Calculated properties

| Compound | Space group | System | Method | Theoretical min. direct gap [eV] |
|---|---|---|---|---|
| Mg₂CdZnSe₄ | #115 | -1% (110) biaxial strain | r2SCANh | 2.767 |